Relaxed structures from a DFT study of the aqueous cleavage of the Si-O bond of Si(OSi(OH)3)F2-OSi(OH)3 (a cluster model of SiO2) by acid hydrolysis with H3O⁺; 3 further explicit waters

They can include metastable forms and fragments. Learned potentials proposed many of the starting structures.

The reactants' complex (2 F, 15 H, 12 O and 3 Si atoms, charge +1, singlet), relaxed in B3LYP-D4 in a continuum of water:
32
pbc="F F F"
O -3.338 1.006 1.956
Si -1.887 0.743 1.264
O -0.842 1.832 1.848
O -1.476 -0.793 1.619
O -1.99 0.886 -0.364
Si -1.981 0.746 -1.943
F -3.099 -0.287 -2.412
F -2.391 2.132 -2.61
O -0.571 0.278 -2.539
Si 1.01 -0.037 -2.278
O 1.821 1.299 -1.796
O 1.164 -1.061 -1.02
O 1.533 -0.613 -3.703
O -0.898 -2.584 -0.309
O 0.768 -1.259 3.102
O 2.287 -0.42 1.274
O 1.675 2.061 0.858
H -3.666 1.914 2.039
H 0.065 1.933 1.466
H -1.339 -1.459 0.897
H 2.079 1.969 -2.448
H 0.421 -1.694 -0.807
H 2.46 -0.878 -3.81
H -0.117 -1.152 2.673
H -1.571 -2.747 -0.991
H -0.672 -3.46 0.045
H 0.861 -2.206 3.29
H 1.902 -0.743 0.4
H 1.689 -0.802 2.043
H 2.141 0.584 1.245
H 2.222 2.814 1.131
H 1.742 1.998 -0.123

The products' complex (2 F, 15 H, 12 O and 3 Si atoms, charge +1, singlet), relaxed in B3LYP-D4 in a continuum of water:
32
pbc="F F F"
O 1.601 -1.58 -2.126
Si 1.746 0.041 -1.958
O 2.024 0.338 -0.386
O 2.967 0.568 -2.885
O 0.363 0.777 -2.438
Si -1.114 1.329 -2.186
F -2.189 0.175 -2.409
F -1.441 2.414 -3.305
O 0.516 -3.199 -0.191
Si -0.222 -2.436 1.032
O -0.442 -3.483 2.26
O -1.728 -1.864 0.658
O 0.661 -1.113 1.408
O -0.358 1.033 2.707
O -1.355 1.937 -0.714
O 0.718 2.562 0.732
O -2.423 0.567 1.281
H 1.413 -1.964 -2.997
H 1.57 -0.223 0.3
H 3.03 1.501 -3.14
H 0.3 -4.03 2.561
H -2.45 -2.488 0.48
H 0.309 -0.412 2.014
H -0.333 1.279 3.645
H 0.097 1.744 2.193
H 0.914 -2.669 -0.921
H -0.567 2.28 -0.175
H -2.169 1.111 0.475
H 1.4 1.955 0.368
H 1.101 3.454 0.718
H -2.246 -0.398 1.026
H -1.695 0.794 1.971

An intermediate (2 F, 15 H, 12 O and 3 Si atoms, charge +1, singlet), relaxed in B3LYP-D4 in a continuum of water:
32
pbc="F F F"
O -3.034 0.816 -2.024
Si -1.533 0.921 -1.398
O -0.383 0.815 -2.571
O -1.469 2.355 -0.602
O -1.177 -0.182 -0.283
Si -0.66 -1.748 -0.094
F -1.132 -2.155 -1.667
F -1.539 -3.016 0.455
O 0.949 -2.012 -0.376
Si 2.195 -1.44 -1.234
O 2.814 -0.235 -0.281
O 3.378 -2.544 -1.415
O 1.759 -0.887 -2.699
O -1.798 0.426 2.707
O -0.295 2.327 1.828
O -0.357 -1.322 1.653
O 1.5 0.422 1.872
H -3.248 0.095 -2.636
H -0.446 1.379 -3.358
H -1.757 3.173 -1.035
H 3.55 0.308 -0.603
H 3.27 -3.261 -2.058
H 0.987 -0.273 -2.737
H -1.803 0.337 3.678
H -1.262 1.264 2.466
H -1.25 -0.383 2.295
H -0.188 3.183 2.271
H -0.685 2.499 0.933
H 0.803 -0.34 1.843
H -0.208 -2.087 2.232
H 0.951 1.266 1.795
H 2.068 0.3 1.044

An intermediate (2 F, 15 H, 12 O and 3 Si atoms, charge +1, singlet), relaxed in B3LYP-D4 in a continuum of water:
32
pbc="F F F"
O 0.057 -1.307 2.6
Si 1.39 -1.316 1.649
O 2.195 0.125 1.672
O 2.341 -2.526 2.169
O 0.855 -1.436 0.146
Si 0.059 -2.034 -1.143
F -1.3 -2.843 -0.801
F 0.96 -3.42 -1.306
O -1.101 -0.438 -1.078
Si -0.964 0.884 -2.097
O -1.899 2.076 -1.535
O 0.599 1.414 -2.024
O -1.5 0.552 -3.588
O -1.163 2.539 1.099
O -2.009 -0.036 1.314
O 0.378 -1.453 -2.652
O 1.279 2.227 0.423
H 0.132 -1.32 3.567
H 2.753 0.361 2.43
H 3.237 -2.636 1.816
H -1.734 2.422 -0.628
H 1.285 0.828 -2.387
H -1.119 -0.226 -4.025
H -1.546 1.676 1.394
H -1.532 -0.293 -0.164
H -1.454 3.219 1.727
H -1.412 -0.542 1.914
H -2.915 -0.314 1.518
H 1.662 1.428 0.913
H 0.998 -1.963 -3.194
H 0.337 2.404 0.804
H 1.133 1.949 -0.533

An intermediate (2 F, 15 H, 12 O and 3 Si atoms, charge +1, singlet), relaxed in B3LYP-D4 in a continuum of water:
32
pbc="F F F"
O 2.866 -0.28 -1.183
Si 1.742 -1.464 -1.431
O 2.17 -2.49 -2.624
O 1.562 -2.426 -0.14
O 0.429 -0.603 -1.806
Si -1.138 -0.179 -1.787
F -1.936 0.051 -3.175
F -1.739 -1.719 -1.598
O -1.832 0.441 -0.442
Si -2.441 0.177 1.022
O -4.061 0.206 0.897
O -1.82 1.392 1.946
O -1.88 -1.203 1.713
O 0.85 1.443 1.878
O 1.631 2.028 -0.495
O -0.443 1.637 -2.145
O 0.864 -1.132 2.139
H 3.754 -0.52 -0.876
H 2.322 -2.143 -3.516
H 1.356 -2.002 0.73
H -4.618 0.004 1.664
H -2.141 1.516 2.854
H -2.184 -2.064 1.383
H -0.144 1.574 1.917
H 0.983 0.436 1.999
H 2.232 1.288 -0.766
H 2.144 2.849 -0.568
H 1.171 1.703 0.935
H -1.095 2.357 -2.099
H 0.312 1.89 -1.541
H -0.111 -1.285 2.135
H 1.193 -1.48 2.983

An intermediate (2 F, 15 H, 12 O and 3 Si atoms, charge +1, singlet), relaxed in B3LYP-D4 in a continuum of water:
32
pbc="F F F"
O 1.277 -0.342 -2.895
Si 1.021 -1.168 -1.531
O 0.052 -2.462 -1.772
O 2.484 -1.595 -0.924
O 0.19 -0.294 -0.442
Si -0.125 0.974 0.512
F -1.069 2.177 0.011
F 0.477 1.015 2.005
O -1.619 0.121 1.143
Si -1.929 -1.538 1.165
O -2.24 -2.15 -0.295
O -3.265 -1.572 2.088
O -0.632 -2.304 1.777
O 3.57 0.782 0.296
O -3.176 1.675 2.287
O 1.349 2.393 -2.626
O 1.311 1.942 -0.035
H 1.322 0.645 -2.882
H 0.298 -3.192 -2.361
H 2.525 -2.278 -0.235
H -1.488 -2.364 -0.895
H -3.737 -2.405 2.236
H -0.278 -2.046 2.643
H 3.82 0.645 1.224
H -2.32 0.76 1.639
H 3.406 -0.115 -0.066
H -3.895 1.956 1.697
H -3.615 1.263 3.05
H 2.141 2.844 -2.961
H 0.593 2.872 -3.005
H 1.318 2.229 -1.001
H 2.236 1.531 0.154
